DFT results

Q: What does DFT-r2SCAN give for Al-site Ni (site 3 of 4) in CaY3Al8 (R3m) (1/32 substitution)?
A: The lattice parameter a is 5.547 Å, the unit-cell edge length c is 27.23 Å, the average distance from the dopant site to its 6 nearest neighbors is 2.653 Å and the ΔV_atom/V_atom is -0.875 %.

Q: What does mBEEF give for a neutral Ca vacancy (8-fold site) in Ca4Ag3Ge (R-3m) (32-atom cell)?
A: The density of electronic states g(E) within roughly 0.4 eV on either side of the Fermi level is 0.418 states/eV per atom.